Computed values

A lithium substitutional on gallium neighboring an oxygen-site vacancy in monoclinic gallium sesquioxide (charge -2, on the O site with 3 Ga at 1.84 to 1.94 Å and the Ga site with 6 O at 1.94 to 2.07 Å, atom: Li with 5 O at 1.95 to 2.22 Å, part of the defect) was studied in r²SCAN ΔSCF (remark: such values missed their lab check, which had only other elements), where its Li 1s XPS chemical shift vs. Li on the Ga site (q = -2) equals 0.33 eV, its initial-state term of ΔEB(Li 1s) (reference: Li on the Ga site, defect charge -2) equals 0.42 eV and its final-state contribution to the Li 1s core-level shift relative to Li on the Ga site in charge state -2 equals -0.09 eV.

Within HSE06 ΔSCF on r²SCAN geometries, a lithium substitutional on gallium neighboring a fluorine interstitial defect in wurtzite gallium mononitride (charge -1, atom: Li with 1 F at 1.75 Å, 3 N at 1.95 to 2.03 Å and 3 Ga at 2.66 to 2.72 Å, part of the defect) (remark: such values missed their lab check, which had only other elements) is found to have a Li 1s XPS chemical shift vs. Li on the Ga site (q = -2) of 0.89 eV.

Within HSE06 ΔSCF on r²SCAN geometries, Ti on Hf's site next to interstitial Li in monoclinic HfO2 in P21/c (charge +1, atom: Li with 5 O at 1.84 to 2.13 Å, 1 Ti at 2.37 Å and 2 Hf at 2.65 to 2.84 Å, part of the defect) (remark: such values missed their lab check, which had only other elements) is found to have a Li 1s XPS chemical shift vs. Li on the Hf site (q = -3) of 0.95 eV.